| formula | symmetry | method | remark | bulk modulus [GPa] |
|---|---|---|---|---|
| Pt5 Rh2 | C2/m | PET-OMat-S (machine-learned potential) | - | 235 |
| As1 Au1 Ca1 | P63mc | DFT (PBEsol) | - | 65 |
| Al1 Ga4 La3 O14 Sn1 | P3 | MACE-MPA-0 (machine-learned potential) | - | 122 |
| ordered RuGe0.25Si0.75 | P4/mmm | DFT (PBEsol) | - | 264 |
| Br1 F3 K2 Pd1 | Amm2 | DFT (PBEsol) | - | 22 |
| Pt4 Si4 Ti3 | Immm | PET-OMat-S (machine-learned potential) | - | 179 |
| Fr1 Ga1 P1 | Immm | DFT (PBEsol) | - | 23 |
| Mg3Y3AgZn2 | P-62m | SevenNet-l3i5 (machine-learned potential) | doubtful: it relaxed to a cell whose proportions differ from the given one's by over 8% | 55 |
| BeZnTe2 | Pmc21 | DFT (PBEsol) | - | 55 |
| Fe1 Ge1 Hf1 | I4/mmm | SevenNet-0 (machine-learned potential) | - | 158 |
| Nb5Al | Cmmm | DFT (PBEsol) | - | 172 |
| L10 FeNi | - | DFT (PBEsol) | - | 209 |
| Cu2Ni4Pd | Cm | MACE-MPA-0 (machine-learned potential) | - | 166 |
| Au1 Nb8 | I4/mmm | PET-MAD-S 1.6 (machine-learned potential) | - | 141 |
| Hf6Ti6Al3In | Fmm2 | PET-OMAD-S (machine-learned potential) | - | 106 |
| C2 Nb4 S1 Sn1 | P-6m2 | DFT (PBEsol) | - | 191 |